First-principles data

[Pt(CH2N5)(OH)(H2O)2]⁰(aq), square planar, singlet, ligand bound by 1 ring N; ligand, in any protonation state: 5-aminotetrazolate
functional: ωB97M-V/SMD//B3LYP-D4 with no outer waters
IAO charge on Pt: 0.84 e
intrinsic atomic orbital charge on the 5-aminotetrazolate ligand: -0.63 e
average H2O ligand charge (IAO): 0.17 e
OH ligand charge (IAO): -0.55 e
IAO charge on the most positive H: 0.448 e